{"formula": "Pt3Ni2Al", "sg": "Cmmm", "case": "(010) surface, 17.4 Å film", "xc": "r²SCAN", "remark": "doubtful", "surface energy [J/m2]": 2.06}
{"formula": "dicalcium aluminate", "sg": "Ima2", "case": "Ag_Al defect (4-fold site), 1 out of 8", "xc": "PBEsol", "substitution energy [eV]": 8.89}
{"formula": "B2 P1 Ta5", "sg": "Fmmm", "case": "Hf_Ta defect (4-fold site), 1 out of 20", "xc": "HSE06", "density of states within about 0.4 eV of the Fermi level [states/eV per atom]": 0.151}
{"formula": "Sc6MoAs2", "sg": "P-62m", "case": "(10-10) surface, 12.6 Å film", "xc": "HSE06", "remark": "doubtful: it includes the strain energy of another functional's geometry", "surface energy [J/m2]": 1.02}
{"formula": "La3Pt2Cu4", "sg": "C2/m", "xc": "MACE-MPA-0 (machine-learned potential)", "remark": "without LO-TO splitting", "highest zone-center phonon frequency [cm-1]": 192}
{"formula": "Co2 Hf1", "sg": "Fd-3m", "case": "Co_Hf (q = 0) defect, 24-atom supercell, Hf-rich conditions", "xc": "SevenNet-l3i5 (machine-learned potential)", "remark": "doubtful: the cells may differ in a second way, such as a distortion that only some of them made, so their differences needn't come from the stated change", "formation energy [eV]": 1.73}
{"formula": "Hf1 N2 Zn1", "sg": "I-42d", "xc": "MACE-MPA-0 (machine-learned potential)", "volume [Å³/atom]": 13.7}
{"formula": "Ni3 Sr2(11-20)", "sg": "P-3m1", "case": "8.1 Å thick film", "xc": "r2SCAN+rVV10", "remark": "doubtful: it includes the strain energy of another functional's geometry", "surface energy [J/m2]": 1.10}
{"formula": "ZrCuGaSe3", "sg": "Cmcm", "xc": "PBEsol", "remark": "doubtful", "mean electron effective mass [m_e]": 0.49}
{"formula": "ScInW2O8", "sg": "P-3m1", "xc": "r²SCAN", "formation energy [eV/atom]": -2.45}
{"formula": "Co2 Ga2 Ir1 Mn2 Ni1", "sg": "P-4m2", "case": "Fe_Co defect (site 1 of 2), 1 out of 8", "xc": "r²SCAN", "lattice constant a [Å]": 4.130, "lattice constant c [Å]": 5.790, "mean distance from the doped site to its 8 nearest neighbours [Å]": 2.499, "change in volume per atom [%]": -0.096}
{"formula": "Ti3S", "sg": "Cmcm", "case": "(010) surface, 9.2 Å film", "xc": "HSE12", "remark": "doubtful: it includes the strain energy of another functional's geometry", "surface energy [J/m2]": 2.34}
{"formula": "In2GaTe2Se", "sg": "C2", "case": "Cl substituting for Se, 1 in 5", "xc": "r²SCAN", "substitution energy [eV]": -0.48}
{"formula": "Mg2 Pb5 Se7", "sg": "P-1", "case": "Vac_Se (q = 0) defect (site 4 of 4), 28-atom supercell, elemental reference states", "xc": "HSE06", "remark": "doubtful: it includes the strain energy of another functional's geometry", "formation energy [eV]": 2.72}
{"formula": "Ga1 Hf2 Zn2(110)", "sg": "Cmmm", "case": "12.0 Å thick film", "xc": "HSE12+SOC", "density of states within about 0.2 eV of the Fermi level [states/eV per atom]": 0.538}
{"formula": "EuIrAl4Si2", "sg": "P4/mmm", "case": "Mn substituting for Ir, 1 in 4", "xc": "r²SCAN", "substitution energy [eV]": 3.24}
{"formula": "Ag1 Ni3 Sn3(010)", "sg": "Cm", "case": "4.1 Å thick film", "xc": "WC", "work function [eV]": 4.33}
{"formula": "Au1 Pt6 Sn1", "sg": "P4/mmm", "case": "B_i (q = 0) defect, 32-atom supercell, elemental reference states", "xc": "PBEsol", "formation energy [eV]": -0.66}
{"formula": "Ta1 Ti5", "sg": "P6/mmm", "xc": "EAM (force field)", "shear modulus (Hill average) [GPa]": 32.30, "Young's modulus (Hill average) [GPa]": 88.58, "elastic constant C11 [GPa]": 184.8, "elastic constant C12 [GPa]": 108.0, "elastic constant C13 [GPa]": 53.83, "elastic constant C33 [GPa]": 232.0}
{"formula": "Ag4 Cd1 Ge2 S7", "sg": "Cc", "case": "Pb_Ge defect (site 2 of 2), 1 out of 4", "xc": "PET-OMAD-S (machine-learned potential)", "substitution energy [eV]": 1.07}
{"formula": "Ir1 Ni1 Sc1 Ti1", "sg": "F-43m", "xc": "MACE-MPA-0 (machine-learned potential)", "formation energy [eV/atom]": -0.68}
{"formula": "K2NiF4-type calcium orthogermanate", "sg": "I4/mmm", "xc": "HSE06+BSE", "refractive index at 589 nm with excitons": 2.002}
{"formula": "Nb3Ru4Cu", "sg": "I4/mmm", "case": "(100) surface, 4.4 Å film", "xc": "PBEsol", "surface energy [J/m2]": 2.43}
{"formula": "SrBi2S4", "sg": "Cmcm", "xc": "r²SCAN", "lattice constant a [Å]": 4.037, "lattice constant b [Å]": 13.34, "lattice constant c [Å]": 13.70}